Ti5Ga (Cmmm)
functional: DFT (PBEsol)
mean density of states in a window of roughly ±0.2 eV centred on E_F: 1.248 states/eV per atom

BeAg2GeS4 (I-4)
functional: DFT (PBEsol)
calculated VBM–CBM gap: 1.37 eV

Ti2Fe2Ir2SnAl (P-4m2), -3% uniaxial strain parallel to [110]
functional: HISS
remark: doubtful: the cells may be in different spin or electronic states, so their differences needn't come from the stated change
maximum atom-resolved spin moment: 0.930 μB
elastic strain energy: 9.310 meV per atom
uniaxial stress (+ tensile, − compressive): -10.97 GPa

HgMg2S2Te (P3m1)
functional: PET-OMAD-S (machine-learned potential)
V/N: 26.5 Å3/atom

C8H6O4S2W (P-1), at 3 GPa
functional: r2SCAN0
calculated minimum direct energy gap: 3.119 eV

ordered Cs2SrCl2I0.5Br1.5 (Amm2)
functional: DD-RSH-CAM
strong-absorption onset (α = 10 μm⁻¹): 7.912 eV
real part of the complex refractive index at 193 nm: 1.784

Ni2AgCu3Al2 (R3m)
functional: DFT-LDA
remark: doubtful: it includes the strain energy of another functional's geometry
formation energy from the elements: -0.21 eV per atom

SrCaFeGeO6 (I-4m2)
functional: PET-OMat-S (machine-learned potential)
V/N: 11.7 Å3/atom

FeRu3 (I4/mmm)
functional: DFT (PBEsol)
remark: not the ground state
longitudinal wave speed c_L in a polycrystal: 6.560 km/s
polycrystalline transverse sound velocity: 3.837 km/s
Debye temperature Θ_D from the average sound velocity: 543.3 K

Zn3Hg5Se4Te4 (P3m1), Cm order with 50% unlike pairs
functional: SOGGA11
electron effective mass: 0.05 m0

NiAg8 (I4/mmm)
functional: DFT (PBEsol)
frequency of the lowest Γ-point optical mode (negative values denote imaginary frequencies): 89.31 cm⁻¹
reflectance (589 nm): 81.70 %
real part of the complex refractive index at 589 nm: 0.949
589 nm extinction coefficient: 4.116
193 nm extinction coefficient: 1.417

Ta2Ir5Co (Amm2), -0.5% (001) biaxial strain
functional: r2SCAN meta-GGA
longest Co bond length in the first coordination shell: 2.810 Å
strain component in the direction normal to (001): 0.338 %

ScCuZnAl (F-43m)
functional: HSE06 hybrid DFT
V/N: 15.6 Å3/atom

Cs2NaIrCl6 (Fm-3m)
functional: DFT (PBEsol)
electron effective mass: 0.63 m0

Pt2PdNi4 (C2/m), spins ferromagnetic
functional: r2SCAN meta-GGA
net spin moment: 0.60 μB per atom

TaCoSi (P42/mmc)
functional: DFT (PBEsol)
mean density of states in a window of roughly ±0.4 eV centred on E_F: 0.679 states/eV per atom
energy difference ΔE with respect to the F-43m ordered configuration: 398.0 meV per atom

TaMo2Pt2Al4 (C222), at p = 4 GPa
functional: r2SCAN meta-GGA
V/N: 15.2 Å3/atom

MoH3F3 (R3m)
functional: r2SCAN+rVV10
electron effective mass: 2.81 m0

ordered Hf0.5Ti0.5ZrO (P1), at p = 6 GPa
functional: HSE03
V/N: 14.4 Å3/atom

Fe2CoB2 (P4/mbm)
functional: DFT-LDA
remark: doubtful: it relaxed to a cell whose proportions differ from the given one's by over 8%
V/N: 7.8 Å3/atom

MgAlB4 (P6/mmm)
functional: HSE06 hybrid DFT
remark: doubtful: it includes the strain energy of another functional's geometry
formation energy from the elements: -0.16 eV per atom

BaGa4O7 (Pmn21)
functional: DD-r2SCANH
calculated VBM–CBM gap: 6.12 eV

Ta3CrAl2C2 (P3m1)
functional: SOGGA
formation energy from the elements: -0.46 eV per atom

KNaCdSnS4 (I-4)
functional: DD-RSH-CAM
calculated VBM–CBM gap: 3.79 eV

Ba3SiO (Pm-3m)
functional: DFT-LDA
longitudinal wave speed c_L in a polycrystal: 4.087 km/s
polycrystalline transverse sound velocity: 2.358 km/s
Debye temperature Θ_D from the average sound velocity: 253.7 K

CoMo11 (Immm)
functional: r2SCAN meta-GGA
net spin moment: 0.21 μB per atom

Cs2AgBiCl6 double perovskite (Fm-3m), -0.75% biaxial strain in the (001) plane
functional: DFT (PBEsol)
calculated minimum direct energy gap: 2.634 eV

TaMoNiAl (F-43m)
functional: SOGGA
mean density of states in a window of roughly ±0.2 eV centred on E_F: 0.499 states/eV per atom
mean Fermi velocity ⟨v_F⟩: 2.409 10⁵ m/s
Voigt–Reuss–Hill shear modulus: 75.68 GPa
VRH Young's modulus: 202.0 GPa
elastic constant C11: 297.3 GPa
elastic constant C12: 156.5 GPa

Ba2Pt4GeSb3 (P-4m2), +2.4% (110) biaxial strain
functional: r2SCAN meta-GGA
unit cell dimension a: 4.705 Å
c-axis lattice parameter: 10.82 Å
density: 10.36 g/cm^3
mean nearest-neighbour distance: 2.853 Å
shortest Pt nearest-neighbour distance: 2.656 Å
longest Pt bond length in the first coordination shell: 2.814 Å

ZnMoN2 (P3m1)
functional: HISS
remark: doubtful: it includes the strain energy of another functional's geometry
energy difference ΔE with respect to the P63/mmc ordered configuration: 612.3 meV per atom

La2Co2CSi2 (C2/m)
functional: r2SCAN meta-GGA
density: 6.245 g/cm^3
mean nearest-neighbour distance: 2.192 Å
unit cell dimension a: 10.95 Å
lattice parameter b: 3.964 Å
c-axis lattice parameter: 7.092 Å
β (conventional cell): 126.8 deg

PdZn7 (Fm-3m)
functional: DFT-LDA
mean density of states in a window of roughly ±0.2 eV centred on E_F: 0.248 states/eV per atom